First-principles data

compound & space group & case & theory & remark & result \\
\hline
monoclinic zirconium(IV) oxide & P21/c, No. 14 & F–Y defect pair (F(O)–Y(Zr)), global-minimum configuration found for each charge state & HSEsol & the supercell may bias an open shell's anisotropy; not checked against measurements & lowest principal value of the elastic dipole (positive if it expands the crystal) (charge +1, Fermi level at the valence band top) 2.9 eV; middle principal value of the elastic dipole (positive if it expands the crystal) (charge +1, Fermi level at the valence band top) 8.3 eV; highest principal value of the elastic dipole (positive if it expands the crystal) (charge +1, Fermi level at the valence band top) 8.7 eV \\
ZnTe & F-43m & vacancy of Zn next to interstitial H, in its lowest form at each charge & HSE06 & not checked against measurements & lowest principal value of the elastic dipole (positive if it expands the crystal) (charge 0) -4.1 eV; middle principal value of the elastic dipole (positive if it expands the crystal) (charge 0) -0.4 eV; highest principal value of the elastic dipole (positive if it expands the crystal) (charge 0) 0.2 eV \\
4H-carborundum & - & Mg–P defect pair (Mg(Si)–P(C)), global-minimum configuration found for each charge state & DD-r²SCAN & the spin is unsure; not checked against measurements & lowest principal value of the elastic dipole (positive if it expands the crystal) (charge +1, Fermi level at the valence band top) 14.1 eV; middle principal value of the elastic dipole (positive if it expands the crystal) (charge +1, Fermi level at the valence band top) 29.6 eV; highest principal value of the elastic dipole (positive if it expands the crystal) (charge +1, Fermi level at the valence band top) 31.9 eV \\
beta-Ga2O3 & C2/m & Zr on Ga's site next to interstitial H, in its lowest form at each charge & r²SCAN & not checked against measurements & lowest principal value of the elastic dipole (positive if it expands the crystal) (charge 0) 10.7 eV; middle principal value of the elastic dipole (positive if it expands the crystal) (charge 0) 15.0 eV; highest principal value of the elastic dipole (positive if it expands the crystal) (charge 0) 15.8 eV \\
gallium monoarsenide & - & Pt interstitial defect (Pt(i)), global-minimum configuration found for each charge state & HSE06 & - & lowest principal value of the elastic dipole (positive if it expands the crystal) (charge 0) 7.4 eV; middle principal value of the elastic dipole (positive if it expands the crystal) (charge 0) 7.4 eV; highest principal value of the elastic dipole (positive if it expands the crystal) (charge 0) 7.7 eV \\
hafnon (hafnium(IV) silicate) & - & Ge interstitial defect (Ge(i)), lowest-energy state along the hop path & HSE06 & depends on the cell's size; a rival form or path lies close; not checked against measurements & lowest principal value of the elastic dipole (positive if it expands the crystal) (charge +4, Fermi level at the valence band top) 20.3 eV; middle principal value of the elastic dipole (positive if it expands the crystal) (charge +4, Fermi level at the valence band top) 23.5 eV; highest principal value of the elastic dipole (positive if it expands the crystal) (charge +4, Fermi level at the valence band top) 29.5 eV \\
rutile tin(IV) oxide & P42/mnm, No. 136 & Fe dopant on a Sn site (Fe(Sn)), global-minimum configuration found for each charge state & HSE06 & the supercell may bias an open shell's anisotropy; not checked against measurements & lowest principal value of the elastic dipole (positive if it expands the crystal) (charge 0) -14.1 eV; middle principal value of the elastic dipole (positive if it expands the crystal) (charge 0) -6.7 eV; highest principal value of the elastic dipole (positive if it expands the crystal) (charge 0) -3.3 eV \\
wurtzite AlN & P63mc & C on N's site next to Ca on Al's site, in its lowest form at each charge & r²SCAN & not checked against measurements & lowest principal value of the elastic dipole (positive if it expands the crystal) (charge -1, Fermi level at the valence band top) 8.3 eV; middle principal value of the elastic dipole (positive if it expands the crystal) (charge -1, Fermi level at the valence band top) 28.0 eV; highest principal value of the elastic dipole (positive if it expands the crystal) (charge -1, Fermi level at the valence band top) 28.0 eV \\
ordered Hf0.5Zr0.5O2 & Pc, No. 7 & N–Y defect pair (N(O)–Y(Hf)), ordered alloy, ground-state structure in each charge state & DD-r²SCAN & the supercell may bias an open shell's anisotropy; not checked against measurements & lowest principal value of the elastic dipole (positive if it expands the crystal) (charge +3, Fermi level at the valence band top) 14.5 eV; middle principal value of the elastic dipole (positive if it expands the crystal) (charge +3, Fermi level at the valence band top) 20.3 eV; highest principal value of the elastic dipole (positive if it expands the crystal) (charge +3, Fermi level at the valence band top) 25.0 eV \\
alpha-aluminum(III) oxide & - & Cl–vacancy defect pair (Cl(O)–V(Al)), global-minimum configuration found for each charge state & HSE06 & the spin is unsure; not checked against measurements & lowest principal value of the elastic dipole (positive if it expands the crystal) (charge 0) 7.0 eV; middle principal value of the elastic dipole (positive if it expands the crystal) (charge 0) 7.7 eV; highest principal value of the elastic dipole (positive if it expands the crystal) (charge 0) 27.5 eV \\
α-quartz silicon(IV) oxide & P3221, No. 154 & Ge–vacancy defect pair (Ge(Si)–V(O)), global-minimum configuration found for each charge state & HSE06 & not checked against measurements & lowest principal value of the elastic dipole (positive if it expands the crystal) (charge 0) -8.7 eV; middle principal value of the elastic dipole (positive if it expands the crystal) (charge 0) 1.1 eV; highest principal value of the elastic dipole (positive if it expands the crystal) (charge 0) 2.3 eV \\
magnesium monoxide & - & Al interstitial defect (Al(i)), lowest-energy state along the hop path & HSE06 & not checked against measurements & lowest principal value of the elastic dipole (positive if it expands the crystal) (charge +1, Fermi level at the valence band top) 23.6 eV; middle principal value of the elastic dipole (positive if it expands the crystal) (charge +1, Fermi level at the valence band top) 23.6 eV; highest principal value of the elastic dipole (positive if it expands the crystal) (charge +1, Fermi level at the valence band top) 43.1 eV \\
zinc-blende GaP & F-43m & Si on Ga's site next to Te on P's site, in its lowest form at each charge & HSE06 & the pair may not be bound; not checked against measurements & lowest principal value of the elastic dipole (positive if it expands the crystal) (charge +2, Fermi level at the valence band top) 7.6 eV; middle principal value of the elastic dipole (positive if it expands the crystal) (charge +2, Fermi level at the valence band top) 7.6 eV; highest principal value of the elastic dipole (positive if it expands the crystal) (charge +2, Fermi level at the valence band top) 8.8 eV \\
wurtzite GaN & P63mc & Be on Ga's site next to interstitial H, in its lowest form at each charge & DD-r²SCAN & not checked against measurements & lowest principal value of the elastic dipole (positive if it expands the crystal) (charge 0) -5.7 eV; middle principal value of the elastic dipole (positive if it expands the crystal) (charge 0) -5.7 eV; highest principal value of the elastic dipole (positive if it expands the crystal) (charge 0) 4.9 eV \\
cubic yttrium sesquioxide & - & Sc dopant on an Y site (Sc(Y)), global-minimum configuration found for each charge state & r²SCAN & not checked against measurements & lowest principal value of the elastic dipole (positive if it expands the crystal) (charge 0) -8.1 eV; middle principal value of the elastic dipole (positive if it expands the crystal) (charge 0) -8.1 eV; highest principal value of the elastic dipole (positive if it expands the crystal) (charge 0) -6.0 eV \\
CuAu-I ordered In0.5Ga0.5As & - & S–vacancy defect pair (S(As)–V(Ga)), ordered alloy, ground-state structure in each charge state & HSEsol & not checked against measurements & lowest principal value of the elastic dipole (positive if it expands the crystal) (charge -1, Fermi level at the valence band top) -11.5 eV; middle principal value of the elastic dipole (positive if it expands the crystal) (charge -1, Fermi level at the valence band top) -7.5 eV; highest principal value of the elastic dipole (positive if it expands the crystal) (charge -1, Fermi level at the valence band top) -3.0 eV \\
monoclinic hafnium(IV) oxide & - & In–H defect pair (In(Hf)–H(i)), global-minimum configuration found for each charge state & DD-r²SCAN & the supercell may bias an open shell's anisotropy; not checked against measurements & lowest principal value of the elastic dipole (positive if it expands the crystal) (charge +1, Fermi level at the valence band top) 2.6 eV; middle principal value of the elastic dipole (positive if it expands the crystal) (charge +1, Fermi level at the valence band top) 8.4 eV; highest principal value of the elastic dipole (positive if it expands the crystal) (charge +1, Fermi level at the valence band top) 9.2 eV \\
bixbyite scandium sesquioxide & - & H interstitial defect (H(i)), lowest-energy state along the hop path & PBEsol & a rival form or path lies close; not checked against measurements & lowest principal value of the elastic dipole (positive if it expands the crystal) (charge -1, Fermi level at the valence band top) 2.1 eV; middle principal value of the elastic dipole (positive if it expands the crystal) (charge -1, Fermi level at the valence band top) 4.5 eV; highest principal value of the elastic dipole (positive if it expands the crystal) (charge -1, Fermi level at the valence band top) 4.5 eV \\
diamond cubic Si & Fd-3m & Pt on Si's site next to interstitial O, in its lowest form at each charge & DD-r²SCAN & - & lowest principal value of the elastic dipole (positive if it expands the crystal) (charge -1, Fermi level at the valence band top) -3.1 eV; middle principal value of the elastic dipole (positive if it expands the crystal) (charge -1, Fermi level at the valence band top) 2.1 eV; highest principal value of the elastic dipole (positive if it expands the crystal) (charge -1, Fermi level at the valence band top) 19.7 eV \\
α-quartz germanium(IV) oxide & P3121, No. 152 & N–Y defect pair (N(O)–Y(Ge)), global-minimum configuration found for each charge state & DD-r²SCAN & the pair may not be bound; the supercell may bias an open shell's anisotropy; not checked against measurements & lowest principal value of the elastic dipole (positive if it expands the crystal) (charge -1, Fermi level at the valence band top) 1.5 eV; middle principal value of the elastic dipole (positive if it expands the crystal) (charge -1, Fermi level at the valence band top) 6.4 eV; highest principal value of the elastic dipole (positive if it expands the crystal) (charge -1, Fermi level at the valence band top) 10.1 eV \\
c-boron nitride & - & C–Mg defect pair (C(B)–Mg(B)), global-minimum configuration found for each charge state & DD-r²SCAN & not checked against measurements & lowest principal value of the elastic dipole (positive if it expands the crystal) (charge 0) 19.5 eV; middle principal value of the elastic dipole (positive if it expands the crystal) (charge 0) 20.8 eV; highest principal value of the elastic dipole (positive if it expands the crystal) (charge 0) 24.5 eV \\
wurtzite beryllium monoxide & - & B–Li defect pair (B(Be)–Li(Be)), global-minimum configuration found for each charge state & HSE06 & not checked against measurements & lowest principal value of the elastic dipole (positive if it expands the crystal) (charge 0) 1.2 eV; middle principal value of the elastic dipole (positive if it expands the crystal) (charge 0) 2.1 eV; highest principal value of the elastic dipole (positive if it expands the crystal) (charge 0) 4.2 eV \\
beta-Si3N4 & P63/m & C on N's site next to Ge on Si's site, in its lowest form at each charge & r²SCAN & not checked against measurements & lowest principal value of the elastic dipole (positive if it expands the crystal) (charge +1, Fermi level at the valence band top) -6.3 eV; middle principal value of the elastic dipole (positive if it expands the crystal) (charge +1, Fermi level at the valence band top) 14.3 eV; highest principal value of the elastic dipole (positive if it expands the crystal) (charge +1, Fermi level at the valence band top) 15.7 eV \\
cubic diamond (carbon) & - & Mg–Sn defect pair (Mg(C)–Sn(C)), global-minimum configuration found for each charge state & DD-r²SCAN & - & lowest principal value of the elastic dipole (positive if it expands the crystal) (charge +1, Fermi level at the valence band top) 34.7 eV; middle principal value of the elastic dipole (positive if it expands the crystal) (charge +1, Fermi level at the valence band top) 76.6 eV; highest principal value of the elastic dipole (positive if it expands the crystal) (charge +1, Fermi level at the valence band top) 84.3 eV \\